Simulation summary

formula	symmetry	system	functional	remark	result
bcc strontium	-	r2SCAN structure	HSE06	-	G/A (ballistic) across (001) 0.359 ×10¹⁵ S/m²; G/A (ballistic) across (110) 0.340 ×10¹⁵ S/m²; G/A (ballistic) across (111) 0.328 ×10¹⁵ S/m²
Al5W	P6322	-	r2SCAN+SOC	not checked against measurements	G/A (ballistic) across (0001) 0.273 ×10¹⁵ S/m²; G/A (ballistic) across (10-10) 0.321 ×10¹⁵ S/m²; G/A (ballistic) across (11-20) 0.328 ×10¹⁵ S/m²; G/A (ballistic) across (10-11) 0.307 ×10¹⁵ S/m²; ⟨G/A⟩ in the ballistic limit, averaged over all plane normals 0.303 ×10¹⁵ S/m²
InBi (indium bismuthide)	P4/nmm	r2SCAN structure	HSE06	without dispersion, so weakly bound layers or chains may lie too far apart	G/A (ballistic) across (001) 0.171 ×10¹⁵ S/m²; G/A (ballistic) across (100) 0.213 ×10¹⁵ S/m²; G/A (ballistic) across (110) 0.230 ×10¹⁵ S/m²; G/A (ballistic) across (101) 0.205 ×10¹⁵ S/m²; G/A (ballistic) across (111) 0.226 ×10¹⁵ S/m²
Sr7Au3	P63mc	r2SCAN structure	HSE06	-	G/A (ballistic) across (0001) 0.213 ×10¹⁵ S/m²; G/A (ballistic) across (10-10) 0.192 ×10¹⁵ S/m²; G/A (ballistic) across (11-20) 0.193 ×10¹⁵ S/m²; G/A (ballistic) across (10-11) 0.205 ×10¹⁵ S/m²
ZrCo3B2	R-3m	r2SCAN structure	HSE06	-	G/A (ballistic) across (0001) 0.634 ×10¹⁵ S/m²; G/A (ballistic) across (10-10) 0.285 ×10¹⁵ S/m²; G/A (ballistic) across (11-20) 0.284 ×10¹⁵ S/m²; G/A (ballistic) across (10-11) 0.471 ×10¹⁵ S/m²
KCu4Sb2	R-3m	r2SCAN structure	r²SCAN	-	G/A (ballistic) across (0001) 0.0233 ×10¹⁵ S/m²; G/A (ballistic) across (10-10) 0.428 ×10¹⁵ S/m²; G/A (ballistic) across (11-20) 0.408 ×10¹⁵ S/m²; G/A (ballistic) across (10-11) 0.424 ×10¹⁵ S/m²
LiCo6Ge6	P6/mmm	r2SCAN structure	r2SCAN+SOC	-	G/A (ballistic) across (0001) 0.812 ×10¹⁵ S/m²; G/A (ballistic) across (10-10) 0.243 ×10¹⁵ S/m²; G/A (ballistic) across (11-20) 0.244 ×10¹⁵ S/m²; G/A (ballistic) across (10-11) 0.473 ×10¹⁵ S/m²
Pd2B	Pnnm	-	LAK	not checked against measurements	G/A (ballistic) across (001) 0.421 ×10¹⁵ S/m²; G/A (ballistic) across (100) 0.579 ×10¹⁵ S/m²; G/A (ballistic) across (010) 0.853 ×10¹⁵ S/m²; G/A (ballistic) across (110) 0.689 ×10¹⁵ S/m²; G/A (ballistic) across (101) 0.509 ×10¹⁵ S/m²; G/A (ballistic) across (011) 0.538 ×10¹⁵ S/m²